{"formula": "Cs₂NiIrO₆", "sg": "P3̄m1", "xc": "r2SCAN", "total magnetic moment per atom [μB/atom]": 0.00}
{"formula": "Ba2VO3F3", "sg": "Cm", "xc": "PBEsol", "total magnetic moment per atom [μB/atom]": 0.00}
{"formula": "LaPd₂Ga", "sg": "Pnma", "xc": "r2SCAN", "total magnetic moment per atom [μB/atom]": 0.00}
{"formula": "Sr4MnO5", "sg": "Pmmm", "xc": "r2SCAN", "remark": "the magnetic order is undecided", "total magnetic moment per atom [μB/atom]": 0.00}